Compound  Symmetry  Method  Remark  Result
InGa₅PSb₅  Pmm2  DFT-PBEsol  -  Hill-averaged shear modulus GH 29.02 GPa; Young's modulus (Voigt–Reuss–Hill average) 73.63 GPa; isotropic Poisson ratio (VRH) 0.268; empirically estimated Vickers hardness 4.383 GPa; isotropic aggregate VP 4.097 km s⁻¹; vt (polycrystal) 2.305 km s⁻¹
AgIn₄AlSe₈  P4̄2m  PET-OMAD-S (machine-learned potential)  -  Hill-averaged shear modulus GH 14.98 GPa; Young's modulus (Voigt–Reuss–Hill average) 38.12 GPa; elastic modulus C11 44.37 GPa; elastic modulus C12 24.68 GPa; elastic modulus C13 20.41 GPa; elastic modulus C33 34.47 GPa
Ta₂Zr₂CN  P3m1  PET-OMAD-S (machine-learned potential)  -  Hill-averaged shear modulus GH 79.25 GPa; Young's modulus (Voigt–Reuss–Hill average) 207.3 GPa; elastic modulus C11 325.5 GPa; elastic modulus C12 95.18 GPa; elastic modulus C13 112.6 GPa; elastic modulus C33 327.5 GPa
Sn7S2SeTe4  R3m  PET-MAD-S 1.6 (machine-learned potential)  -  Hill-averaged shear modulus GH 12.54 GPa; Young's modulus (Voigt–Reuss–Hill average) 32.77 GPa; elastic modulus C11 65.33 GPa; elastic modulus C12 21.57 GPa; elastic modulus C13 22.61 GPa; elastic modulus C33 24.38 GPa
Y₆N₃S₂O  C2/m  SevenNet-l3i5 (machine-learned potential)  -  Hill-averaged shear modulus GH 65.27 GPa; Young's modulus (Voigt–Reuss–Hill average) 168.6 GPa; isotropic Poisson ratio (VRH) 0.291; isotropic aggregate VP 6.389 km s⁻¹; vt (polycrystal) 3.467 km s⁻¹; Debye characteristic temperature from elastic data 450.5 K
Sn₅SeTe₄  R3̄m  DFT-PBEsol  -  Hill-averaged shear modulus GH 29.83 GPa; Young's modulus (Voigt–Reuss–Hill average) 74.27 GPa; elastic modulus C11 87.01 GPa; elastic modulus C12 21.84 GPa; elastic modulus C13 37.45 GPa; elastic modulus C33 69.43 GPa
SrRhZnAl₂  I4mm  PET-OMat-S (machine-learned potential)  -  Hill-averaged shear modulus GH 24.63 GPa; Young's modulus (Voigt–Reuss–Hill average) 65.27 GPa; elastic modulus C11 83.74 GPa; elastic modulus C12 42.40 GPa; elastic modulus C13 54.52 GPa; elastic modulus C33 93.03 GPa
TiMo₅Sb₂  P4̄m2  MACE-MPA-0 (machine-learned potential)  -  Hill-averaged shear modulus GH 60.76 GPa; Young's modulus (Voigt–Reuss–Hill average) 166.8 GPa; elastic modulus C11 343.2 GPa; elastic modulus C12 162.5 GPa; elastic modulus C13 153.0 GPa; elastic modulus C33 340.0 GPa
Ca₂SnSe₄  Pbam  DFT-PBEsol  -  Hill-averaged shear modulus GH 25.09 GPa; Young's modulus (Voigt–Reuss–Hill average) 64.43 GPa; largest normal-mode wavenumber at the simulation cell's Brillouin-zone center 231.7 1/cm; isotropic Poisson ratio (VRH) 0.284; isotropic aggregate VP 4.165 km s⁻¹; vt (polycrystal) 2.287 km s⁻¹
ScIn₂N₃  Cmc2₁  PET-OMAD-S+D3(BJ) (machine-learned potential)  -  Hill-averaged shear modulus GH 46.52 GPa; Young's modulus (Voigt–Reuss–Hill average) 125.9 GPa; isotropic Poisson ratio (VRH) 0.353; isotropic aggregate VP 5.865 km s⁻¹; vt (polycrystal) 2.795 km s⁻¹; Debye characteristic temperature from elastic data 382.0 K
L10 PdCu  P4/mmm  DFT-PBEsol  -  Hill-averaged shear modulus GH 52.16 GPa; Young's modulus (Voigt–Reuss–Hill average) 143.0 GPa; elastic modulus C11 206.6 GPa; elastic modulus C12 173.4 GPa; elastic modulus C44 104.9 GPa; relative energy E_rel vs. the CsCl-type polymorph 0.92 meV per atom
Y₂Mn₂IrRuGe₄  C222  PET-OMat-S (machine-learned potential)  -  Hill-averaged shear modulus GH 57.43 GPa; Young's modulus (Voigt–Reuss–Hill average) 149.1 GPa; largest normal-mode wavenumber at the simulation cell's Brillouin-zone center 288.1 1/cm; ΔH_mix relative to YMnRuGe₂ (I4̄m2) and YMnIrGe₂ (I4̄m2) -3.212 meV per atom; isotropic Poisson ratio (VRH) 0.298; isotropic aggregate VP 4.924 km s⁻¹
Y₃TaSe₇  Cmcm  DFT-PBEsol  -  Hill-averaged shear modulus GH 25.31 GPa; Young's modulus (Voigt–Reuss–Hill average) 67.71 GPa; isotropic Poisson ratio (VRH) 0.338; isotropic aggregate VP 4.192 km s⁻¹; vt (polycrystal) 2.075 km s⁻¹
TiMo₂Si₂C₅  P3m1  PET-MAD-S 1.6 (machine-learned potential)  -  Hill-averaged shear modulus GH 83.06 GPa; Young's modulus (Voigt–Reuss–Hill average) 219.1 GPa; elastic modulus C11 328.3 GPa; elastic modulus C12 114.0 GPa; elastic modulus C13 129.4 GPa; elastic modulus C33 430.5 GPa
ZnAlBSe4  I-4  SevenNet-0 (machine-learned potential)  -  Hill-averaged shear modulus GH 20.99 GPa; Young's modulus (Voigt–Reuss–Hill average) 54.48 GPa; elastic modulus C11 60.27 GPa; elastic modulus C12 27.52 GPa; elastic modulus C13 40.65 GPa; elastic modulus C33 76.67 GPa
CaHgIn₂F₁₀  P1̄  DFT-PBEsol  -  Hill-averaged shear modulus GH 14.14 GPa; Young's modulus (Voigt–Reuss–Hill average) 36.32 GPa; isotropic Poisson ratio (VRH) 0.284; isotropic aggregate VP 3.104 km s⁻¹; vt (polycrystal) 1.704 km s⁻¹
Na₂SeS  P6₃mc  PET-OMat-S (machine-learned potential)  -  Hill-averaged shear modulus GH 12.39 GPa; Young's modulus (Voigt–Reuss–Hill average) 31.55 GPa; largest normal-mode wavenumber at the simulation cell's Brillouin-zone center 337.1 1/cm; ΔH_mix relative to NaSe (P63/mmc) and NaS (P63/mmc) 12.52 meV per atom; isotropic Poisson ratio (VRH) 0.274; isotropic aggregate VP 3.851 km s⁻¹
Hf3ZrN4  Pmm2  PET-OMAD-S (machine-learned potential)  -  Hill-averaged shear modulus GH 152.0 GPa; Young's modulus (Voigt–Reuss–Hill average) 377.0 GPa; isotropic Poisson ratio (VRH) 0.240; isotropic aggregate VP 5.990 km s⁻¹; vt (polycrystal) 3.503 km s⁻¹; Debye characteristic temperature from elastic data 513.3 K
antifluorite Na2Se  Fm-3m  DFT-PBEsol  -  Hill-averaged shear modulus GH 15.04 GPa; Young's modulus (Voigt–Reuss–Hill average) 37.66 GPa; elastic modulus C11 45.51 GPa; elastic modulus C12 15.23 GPa; elastic modulus C44 14.97 GPa; isotropic Poisson ratio (VRH) 0.252
MgGa₂Se₄  P4̄2m  SOGGA  -  Hill-averaged shear modulus GH 18.97 GPa; Young's modulus (Voigt–Reuss–Hill average) 49.31 GPa; elastic modulus C11 62.94 GPa; elastic modulus C12 46.96 GPa; elastic modulus C13 27.55 GPa
MnCdZnO₃  P3̄m1  SevenNet-l3i5 (machine-learned potential)  not the ground state  Hill-averaged shear modulus GH 43.67 GPa; Young's modulus (Voigt–Reuss–Hill average) 118.8 GPa; elastic modulus C11 195.8 GPa; elastic modulus C12 115.3 GPa; elastic modulus C13 106.1 GPa; elastic modulus C33 237.4 GPa
BaTcN₃  Cmcm  DFT-PBEsol  -  Hill-averaged shear modulus GH 36.12 GPa; Young's modulus (Voigt–Reuss–Hill average) 95.52 GPa; isotropic Poisson ratio (VRH) 0.322; isotropic aggregate VP 4.859 km s⁻¹; vt (polycrystal) 2.488 km s⁻¹; Debye characteristic temperature from elastic data 330.8 K
Cd5Hg3S8  P3m1  Stillinger-Weber (force field)  -  Hill-averaged shear modulus GH 34.27 GPa; Young's modulus (Voigt–Reuss–Hill average) 87.20 GPa; elastic modulus C11 112.0 GPa; elastic modulus C12 41.17 GPa; elastic modulus C13 37.65 GPa; elastic modulus C33 117.2 GPa
Ga5AlN2As4  P3m1  DFT-PBEsol  -  Hill-averaged shear modulus GH 35.96 GPa; Young's modulus (Voigt–Reuss–Hill average) 94.24 GPa; elastic modulus C11 121.9 GPa; elastic modulus C12 67.20 GPa; elastic modulus C13 47.36 GPa; elastic modulus C33 182.2 GPa
NiPd3Ag  C2/c  EAM (force field)  -  Hill-averaged shear modulus GH 44.65 GPa; Young's modulus (Voigt–Reuss–Hill average) 123.0 GPa; largest normal-mode wavenumber at the simulation cell's Brillouin-zone center 222.2 1/cm; ΔH_mix relative to Pd₄Ag (Immm) and Ni₄Ag (Immm) 18.05 meV per atom; isotropic Poisson ratio (VRH) 0.378; isotropic aggregate VP 4.532 km s⁻¹
ZnScSe2  P4/mmm  PET-OMat-S (machine-learned potential)  -  Hill-averaged shear modulus GH 25.61 GPa; Young's modulus (Voigt–Reuss–Hill average) 68.14 GPa; elastic modulus C11 122.8 GPa; elastic modulus C12 53.12 GPa; elastic modulus C13 41.67 GPa; elastic modulus C33 92.54 GPa
Na₂ZnO₂  I4/mmm  DFT-PBEsol  -  Hill-averaged shear modulus GH 22.64 GPa; Young's modulus (Voigt–Reuss–Hill average) 58.69 GPa; elastic modulus C11 76.81 GPa; elastic modulus C12 20.67 GPa; elastic modulus C13 23.32 GPa
PdTl₂Cl₆  Fm3̄m  BLYP  -  Hill-averaged shear modulus GH 5.03 GPa; Young's modulus (Voigt–Reuss–Hill average) 13.42 GPa; elastic modulus C11 19.14 GPa; elastic modulus C12 10.78 GPa; elastic modulus C44 5.69 GPa
YScPt₄Al₂  P6̄m2  PET-OMat-S (machine-learned potential)  -  Hill-averaged shear modulus GH 49.04 GPa; Young's modulus (Voigt–Reuss–Hill average) 131.2 GPa; elastic modulus C11 211.4 GPa; elastic modulus C12 117.7 GPa; elastic modulus C13 89.30 GPa; elastic modulus C33 199.0 GPa
InGaAsBi  P3m1  hybrid DFT (HSE06)  -  Hill-averaged shear modulus GH 26.81 GPa; Young's modulus (Voigt–Reuss–Hill average) 68.11 GPa; elastic modulus C11 88.76 GPa; elastic modulus C12 34.88 GPa; elastic modulus C13 22.71 GPa; elastic modulus C33 106.5 GPa
FeNiP  P4/nmm  SevenNet-l3i5 (machine-learned potential)  -  Hill-averaged shear modulus GH 54.01 GPa; Young's modulus (Voigt–Reuss–Hill average) 148.0 GPa; elastic modulus C11 247.2 GPa; elastic modulus C12 165.7 GPa; elastic modulus C13 125.7 GPa; elastic modulus C33 397.6 GPa
YPd5Te  P4/mmm  PET-OMat-S (machine-learned potential)  -  Hill-averaged shear modulus GH 35.03 GPa; Young's modulus (Voigt–Reuss–Hill average) 95.28 GPa; elastic modulus C11 148.5 GPa; elastic modulus C12 92.32 GPa; elastic modulus C13 101.1 GPa; elastic modulus C33 135.8 GPa